First-principles data

elementary step AlH(CH3)2* + TiBr4* → AlH(CH3)2Br* + TiBr3* on the Al-terminated (110) surface of γ-TiAl by optB88-vdW//rev-vdW-DF2 (remark: the same calculation in rev-vdW-DF2 missed its lab check; the barrier may be too low, as DFT didn't follow the whole path) => activation energy relative to the separately adsorbed reactants 1.23 eV
surface reaction H2* + O* → OH* + H* on the Mo(321) surface by r2SCAN+rVV10//rev-vdW-DF2 (remark: the same calculation in rev-vdW-DF2 missed its lab check) => activation energy relative to the separately adsorbed reactants 0.96 eV
reaction CHCHCCH2O* + O* → CCHCCH2O* + OH* on the Ru(10-11) surface by rev-vdW-DF2 (remark: this method missed its lab check) => activation energy relative to the separately adsorbed reactants 1.34 eV
reaction Ti(CH3CH(CH3)O)2(NH2)* + H* → Ti(CH3CH(CH3)O)(NH2)* + CH3CH(CH3)OH* on N/Ti-terminated TiN(100) by optB88-vdW//rev-vdW-DF2 (remark: the same calculation in rev-vdW-DF2 missed its lab check; the saddle is only one stage's, and another may be higher; DFT didn't follow the whole path) => activation energy relative to the separately adsorbed reactants 1.57 eV
surface reaction NH3* + O* → NH2* + OH* on the Al-terminated Al3Ta(110) surface by optB88-vdW//rev-vdW-DF2 (remark: the same calculation in rev-vdW-DF2 missed its lab check) => activation energy relative to the separately adsorbed reactants 0.49 eV
reaction Rh(C2H4)2(Cp)* + O* → Rh(cyclo[CCHCHCHCH])(C2H4)2* + OH* on Rh(111) by optB88-vdW//rev-vdW-DF2 (remark: the same calculation in rev-vdW-DF2 missed its lab check) => activation energy relative to the separately adsorbed reactants 1.20 eV
surface step AlH(CH3)2* + TiI4* → AlH(CH3)2I* + TiI3* on the aluminum-terminated (110) face of Al3Ti by rev-vdW-DF2 (remark: this method missed its lab check) => activation energy relative to the separately adsorbed reactants 0.11 eV
reaction Ir(Cp)* + O* → Ir(cyclo[CCHCHCHCH])* + OH* on Ir(211) by r2SCAN+rVV10//rev-vdW-DF2 (remark: the same calculation in rev-vdW-DF2 missed its lab check) => activation energy relative to the separately adsorbed reactants 1.12 eV
reaction TiCl4* + Si* → TiCl3* + SiCl* on Si-terminated C54-TiSi2(111) precovered with 8.8 Si per nm², A = 1.36 nm² by optB88-vdW//rev-vdW-DF2 (remark: the same calculation in rev-vdW-DF2 missed its lab check on clean surfaces' barriers; the barrier may be too low, as DFT didn't follow the whole path; DFT didn't follow the whole path) => activation energy relative to the separately adsorbed reactants 0.20 eV
reaction CHCHCCHO* + O* → CHCHCCO* + OH* on the Cu(111) surface by optB88-vdW//rev-vdW-DF2 (remark: the same calculation in rev-vdW-DF2 missed its lab check) => activation energy relative to the separately adsorbed reactants 1.45 eV
the reaction NiCl2* + SiCl3* → NiCl* + SiCl4* on Si-terminated NiSi2(111) by optB88-vdW//rev-vdW-DF2 (remark: the same calculation in rev-vdW-DF2 missed its lab check; a lower minimum lies just before the saddle; only an estimate, as no saddle converged; further bonds break past the saddle) => activation energy relative to the separately adsorbed reactants 0.67 eV
the reaction MoOCl4* + SiCl3* → MoOCl3* + SiCl4* on Si-terminated hexagonal MoSi2(10-11) by r2SCAN+rVV10//rev-vdW-DF2 (remark: the same calculation in rev-vdW-DF2 missed its lab check; further bonds break past the saddle) => activation energy relative to the separately adsorbed reactants 1.07 eV
the reaction RuCl2(CO)3* + H* → RuCl(CO)3* + HCl* on Ru/Si-terminated CsCl-type RuSi(110) by rev-vdW-DF2 (remark: this method missed its lab check) => activation energy relative to the separately adsorbed reactants 1.00 eV
the reaction NiCl2* + Si* → NiCl* + SiCl* on Ni-terminated δ-Ni2Si(100) (axes b < a < c) by rev-vdW-DF2 (remark: this method missed its lab check; the surface itself rearranges; the saddle is only one stage's, and another may be higher; DFT didn't follow the whole path) => activation energy relative to the separately adsorbed reactants 0.25 eV
surface step AlH(CH3)2F* + RuF4* → Ru(CH3)F4* + AlH(CH3)F* on the aluminum-terminated (100) face of RuAl by r2SCAN+rVV10//rev-vdW-DF2 (remark: the same calculation in rev-vdW-DF2 missed its lab check; the barrier may be too low, as DFT didn't follow the whole path) => activation energy relative to the separately adsorbed reactants 1.57 eV
reaction TiCl4* + SiCl3* → TiCl3* + SiCl4* on Si-terminated TiSi(210) (axes b < c < a) by RPBE//rev-vdW-DF2 => activation energy relative to the separately adsorbed reactants 2.06 eV